Simulation summary

RPA@r²SCAN gives MgCd2SSe2 in P3m1 a ΔHf of -0.99 eV per atom.